Simulation summary

1. free-standing pristine monolayer 1H-WSe2, at 2% biaxial tension: HSE06+rVV10 on r2SCAN+rVV10 geometries vacuum-referenced HOMO energy -5.65 eV, lowest unoccupied level relative to vacuum -3.86 eV
2. pristine monoclinic ZrO2(-111), surface Zr atom (bonded to 6 O, and to O of the adsorbate; 0.8 Å below the adsorbate-free surface's top heavy atom; one of 2 alike) beside reacted H2O2 (split into HO2 (on Zr) and H (on O)), coverage 0.75 per nm²: PBEsol ΔSCF on r2SCAN+rVV10 geometries (remark: its lab check passed, but had no case like this; other products may be lower; less sure for a transition metal in a compound) Zr 3d5/2 core-level shift with respect to the substrate line -0.06 eV
3. water-solvated [NbO(C2H3O2)(OH)2(H2O)] complex, distorted octahedral, singlet, ligand bound by 2 carboxyl O; ligand, in any protonation state: acetate: B3LYP-D4/C-PCM with no outer waters highest ν_harm 3833 1/cm
4. AlEt3 adsorbed on fluorinated monoclinic HfO2(001), with 7.6 bridging F per nm², coverage 0.95 per nm², intact: rev-vdW-DF2//r2SCAN+rVV10 (remark: not checked against measurements; one of several forms of this termination; counts from the monomer, though the vapour can be largely dimers; the surface is metastable, as it has a lower form) adsorption energy, negative when adsorption is favourable -1.65 eV
5. beta-Si3N4, P at the N position, 6h N site, charge +1, 1 unpaired electron: r2SCAN + T-matrix (remark: not checked against measurements; the defect's scattering is probably a little low; a weak resonance can come from the cell's size; leaves out scattering by the defect's spin or reorientation; this method makes the pure crystal's conductivity far too high) phonon-scattering resonance frequency f_res 2.8 THz
6. amorphous Al2O3 with 7.2 OH per nm², reaction O-H* + HfCp2Me2 → O-Hf(C5H5)2Me* + CH4 (HfCp2Me2 = bis(cyclopentadienyl)dimethylhafnium), 1.11 nm² cell: HSE06-D3(BJ)//r2SCAN+rVV10 (remark: r2SCAN+rVV10 missed its lab check on barriers; includes a surface proton's move; one patch of a glass that a learned potential made; the slab has a lower form) E_TS − E_IS, with the adsorbed state as initial state (IS) 0.33 eV
7. isolated N⁰–V⁰ atom pair, lowest electronic state found, spin-unrestricted: scalar-relativistic r2SCAN net unpaired electron count at an internuclear distance of 0.35 Å 0.00, net unpaired electron count at an internuclear distance of 0.4 Å 0.00, net unpaired electron count at an internuclear distance of 0.45 Å 2, net unpaired electron count at an internuclear distance of 0.5 Å 2, net unpaired electron count at an internuclear distance of 0.6 Å 2, net unpaired electron count at an internuclear distance of 0.7 Å 4
8. non-crystalline In–Ga–Zn oxide with [In]:[Ga]:[Zn] = 3:1:1, O atom (of a hydroxyl; neighbours Zn at 2.12 Å (which has 4 O), In at 2.22 Å (6 O), In at 2.23 Å (5 O); H at 0.975 Å; 0.97 Å from the defect) at interstitial H (charge +1; as a hydroxyl; nearest metals In at 2.5 Å, Zn at 2.6 Å, In at 2.8 Å, In at 2.8 Å and Zn at 2.8 Å), 1 eV broadening, energy scale calibrated to ZnO's measured peak: r2SCAN with half a core hole (remark: not checked against measurements; a learned potential made the glass; includes a lasting rearrangement of the glass) X-ray absorption cross-section σ at O K-edge peak 1 of 3 1.04 Mb, O K-edge XAS intensity at the top of peak 2 of 3 (as a cross section) 0.87 Mb, photoabsorption cross-section σ at the 3rd of 3 O K-edge peaks 1.15 Mb
9. amorphous InGaZnO4 of low density (5.53 g/cm³), Ga atom (bonded to 4 O; 2.49 Å from the defect) at an O vacancy holding one H (charge +1; as H on metal; the missing O was bonded to 1 In and 2 Ga; nearest metals Ga at 1.7 Å, In at 2.2 Å, Ga at 2.5 Å, Zn at 3.0 Å and Ga at 3.5 Å): HSE06 on r2SCAN geometries (remark: such values missed their lab check; a learned potential made the glass) C_Q(⁷¹Ga) 19.2 MHz
10. free-standing (001) slab of polar orthorhombic (Pca21) Hf0.5Zr0.5O2 with 6 cation layers, polar axis c, Hf and Zr in alternate planes, with 1 H2O taken up on each face per 26 Å² cell, faces named by its polarization as cut: r2SCAN+rVV10 (remark: this method missed its lab check; the film left that phase as it relaxed, and what it became depends on the search; rough, as the bare film leaves this phase) adsorption energy per H2O relative to the bare film (negative if favorable) -1.955 eV
11. one manganese atom on an unsupported 1H-MoSe2 monolayer with a pair of selenium vacancies stacked directly above one another in the two faces: HSE06+rVV10 on r2SCAN+rVV10 geometries (remark: not checked against measurements; the top is a crossing of two electronic states; assumes that the spin changes freely) energy barrier for passing through the monolayer from the landing site 2.38 eV
12. CuAu-I GaAlAs2, W at the Al position, an ordered alloy: r2SCAN with HSE06 band edges (remark: such peaks were too low in GaN) luminescence peak if a centre of charge 0 captures a hole radiatively 1.03 eV
13. non-crystalline In–Ga–Zn oxide with [In]:[Ga]:[Zn] = 2:2:1, O atom (bonded to 4 In; 3.46 Å from the defect) at interstitial H (charge -1; as a hydroxyl; nearest metals Ga at 2.7 Å, In at 2.7 Å, In at 2.8 Å, In at 2.9 Å and In at 3.1 Å): LAK on r2SCAN geometries (remark: such values missed their lab check; a learned potential made the glass; metals trap two of the electrons, and in HSE06 such forms are almost never as stable as charge +1) ¹⁷O C_Q 2.65 MHz
14. the gas-phase reaction Si(SiH3)(NMe2)3 → Si(SiH3)(NMe2)2 + NMe2: a collision-limit estimate on ωB97M(2)//PBE0-D3(BJ) (remark: not checked against measurements) upper-limit estimate of log10(k_∞ / s⁻¹) at T = 200 °C -23.1, upper-limit estimate of log10(k_∞ / s⁻¹) at T = 300 °C -15.5, upper-limit estimate of log10(k_∞ / s⁻¹) at T = 400 °C -10.2
15. dipolar dissociation (DD) channel e⁻ + SnF2Cl → Cl⁻ + [SnF2]⁺ + e⁻ (gas phase): PBE0-D3(BJ)//ωB97X-D3(BJ) (remark: not checked against measurements) minimum energy thermochemically required for the reaction at 0 K 9.08 eV
16. MgO, Pb at the Mg position, in its lowest form at each charge: DFT (r2SCAN) (remark: not checked against measurements) isotropic elastic dipole in charge state 0 (positive for lattice expansion) 21.2 eV
17. an isolated pair of neutral P and Pd atoms, lowest electronic state found, relative to the separate atoms: scalar-relativistic r2SCAN (remark: not checked against measurements) energy relative to the separated atoms at R = 2 Å -2.539 eV
18. dissociative electron capture by gaseous WBr4 to give WBr3⁻ and atomic bromine: PBE0-D3(BJ)//ωB97X-D3(BJ) (remark: not checked against measurements) minimum energy thermochemically required for the reaction at 0 K 1.29 eV
19. F⁻ production by DEA to gas-phase CF3OH with CF2OH as the neutral fragment, parent molecule: trifluoromethanol: CCSD(T)//ωB97X-D3(BJ) (remark: not checked against measurements) minimum energy thermochemically required for the reaction at 0 K 2.12 eV
20. Pd2Be in I4/mmm, averaged over orientations, single crystal with fully diffuse surfaces: RPBE + a Boltzmann size-effect model (remark: not checked against measurements; its bulk resistivity comes from a calculation that missed its lab check) resistivity of a 5 nm wide square wire at 295 K 22.4 uOhm cm, resistivity of a 10 nm wide square wire at 295 K 13.3 uOhm cm, resistivity of a 20 nm wide square wire at 295 K 8.63 uOhm cm, resistivity of a 50 nm wide square wire at 295 K 5.75 uOhm cm
21. Mo(110), with half a layer of O in threefold hollows (2×1), O atom (bonded to H, and to 3 Mo of the surface) of intact adsorbed OH, coverage 0.89 per nm²: PBEsol ΔSCF on r2SCAN+rVV10 geometries Fermi-referenced O 1s XPS binding energy calibrated to a single measured peak 532.25 eV
22. aqueous conversion of [Cu(C4H13N3)(H2O)2]²⁺ (square pyramidal, doublet, ligand bound by 3 amine N) to [Cu(C4H13N3)(H2O)]²⁺ (square planar, doublet, ligand bound by 3 amine N), balanced by liquid water; ligand, in any protonation state: diethylenetriamine: PBE0-D3(BJ)/SMD//B3LYP-D4 with no outer waters (remark: not checked against measurements) ΔG° at 25 °C 7.9 kJ mol⁻¹
23. single Ta atom on freestanding 1T-TiS2 monolayer with two S vacancies at nearest sites on opposite faces: rev-vdW-DF2 on r2SCAN+rVV10 geometries (remark: not checked against measurements; the empty opening is metastable; assumes that the spin changes freely; a lower state that displaces an atom of the sheet isn't counted) barrier to cross the sheet from its most stable binding site 1.76 eV
24. a-SiO2 with a surface OH coverage of 4.1 per nm², reaction O-H* + HfCl4 → O-HfCl3* + HCl at a full inhibitor layer of butylphosphonic acid (bound by BuPO3H2 + OH* → PC4H10O3* + H2O; 3.4 per nm²), less one molecule per cell,, 1.45 nm² cell: ωB97M-V//r2SCAN+rVV10 (remark: not checked against measurements; one patch of a glass that a learned potential made; the slab has a lower form) transition-state energy referenced to the reactants at infinite separation -1.19 eV, E_TS − E_IS, with the adsorbed state as initial state (IS) 1.44 eV, ΔE‡ shift of the TS level by the inhibitor (inhibited − uninhibited, best site on each) -0.48 eV, reaction energy to the adsorbed products, relative to the separated reactants -1.28 eV, E(separated products) − E(separated reactants) -1.17 eV
25. CoSi2(111) (bare, Si-Co-Si termination), surface Si atom (bonded to 3 Co and Si, and to O of the adsorbate; 1.3 Å below the adsorbate-free surface's top heavy atom) beside adsorbed atomic O, coverage 0.91 per nm²: r2SCAN ΔSCF on r2SCAN+rVV10 geometries (remark: its lab check passed, but had no case like this; a bond of the surface opens) Fermi-referenced Si 2p3/2 XPS binding energy calibrated to a single measured peak 99.92 eV, Si 2p3/2 core-level shift with respect to the substrate line 0.53 eV, initial-state component of the Si 2p3/2 binding energy shift with respect to the substrate line 0.39 eV, final-state relaxation term in BE(Si 2p3/2) − BE(substrate Si 2p3/2) 0.14 eV
26. SiMe3(OMe) adsorbed on bare TiN(100), coverage 0.86 per nm², intact: vdW-DF2 shortest O(adsorbate)-Ti(surface) bond length 2.55 Å
27. ZnTe in F-43m, Lomer edge dislocation, Burgers vector 1/2⟨110⟩, line along ⟨110⟩, glide plane (001), lowest core structure found, dipole array with cores 21 Å apart: DFT (r2SCAN) (remark: not checked against measurements; the crystal between the cell's cores is strongly sheared) d_min(Zn-Te) at the Zn core 2.53 Å, length of the most extended zinc–tellurium bond at the zinc core 2.88 Å, Zn-Zn bond length at the Zn core 2.33 Å
28. O3 on an isolated monolayer of MoS2, coverage 0.72 per nm², intact: r2SCAN+rVV10 (remark: at best metastable, as a reacted form is lower in r2SCAN+rVV10) closest nonbonded contact between adsorbate O and surface S 2.98 Å, largest adsorption-induced change in O-O bond length 0.010 Å
29. formation of Al(CH3CH(CH2)CH3)2* and Me-amd* from Al(CH3CH(CH2)CH3)2(Me-amd)* on a CoAl(110) slab terminated by aluminum and cobalt, Me-amd: N,N'-dimethylacetamidinate: harmonic transition-state theory on RPBE//rev-vdW-DF2 (remark: the program warned about an electronic state; the reactant is unbound in this method, so this means little) lg(k_fwd/s⁻¹) at 200 °C 11.6, lg(k_fwd/s⁻¹) at 300 °C 11.9, lg(k_fwd/s⁻¹) at 400 °C 12.0
30. pristine Ru(0001), C atom (in C2H5S; bonded to 2 H, C and S) of the adsorbed product of the step EtSH → SEt* + H* (EtSH dissociates at a bond to H), coverage 0.99 per nm²: r2SCAN on r2SCAN+rVV10 geometries (remark: the product may have lower forms) Q_Bader of C (ground state) -0.09 e, Bader charge on C in the core-hole state, including the charge of the hole -1.07 e, gain in QTAIM electron population of the adsorbate due to the core hole (exaggerates the charge transfer) 0.70
31. gaseous MoCl3(PMe3)2, name: trichlorobis(trimethylphosphine)molybdenum: binary-encounter-Bethe (BEB) theory on Hartree-Fock orbitals with an ωB97M-V threshold (remark: not checked against measurements; Hartree-Fock's electronic state may differ from DFT's) total electron-impact ionization cross section at 50 eV 36.3 Å², total electron-impact ionization cross section at 70 eV 38.1 Å², total electron-impact ionization cross section at 100 eV 36.7 Å², total electron-impact ionization cross section at 200 eV 28.6 Å², total electron-impact ionization cross section at 500 eV 16.5 Å², total electron-impact ionization cross section at 1000 eV 9.94 Å²
32. gas-phase reaction WCl5 + Si(CH3)(OSiH3)3 → W(CH3)Cl4 + SiCl(OSiH3)3, second reactant: a molecular model of a methyl; surface modeled: a low-k organosilicate: ωB97X-D3(BJ) ΔS_rxn at 298 K and 1 bar 33.4 J/(mol K), ΔZPVE from reactants to products -2.6 kJ mol⁻¹